{"formula": "ZnSnSe2", "sg": "#156", "xc": "r2SCAN+rVV10", "formation energy [eV/atom]": -0.62}
{"formula": "Y2TiN2", "sg": "#11", "xc": "r²SCAN", "formation energy [eV/atom]": -1.52}
{"formula": "MgBeS2", "sg": "I-42d", "xc": "r2SCANh", "formation energy [eV/atom]": -1.41}
{"formula": "CaSc2Si2", "sg": "#62", "xc": "r²SCAN", "formation energy [eV/atom]": -0.55}
{"formula": "Co6Ir", "sg": "#166", "xc": "r²SCAN", "formation energy [eV/atom]": 0.01}
{"formula": "CaY2CrFe2C6", "sg": "#38", "xc": "r²SCAN", "formation energy [eV/atom]": -0.20}
{"formula": "Al2CO", "sg": "I-42d", "xc": "r²SCAN", "formation energy [eV/atom]": -1.41}
{"formula": "Cu7Ga4Sb8", "sg": "#143", "case": "non-spin-polarized", "xc": "r2SCAN+rVV10", "formation energy [eV/atom]": -0.01}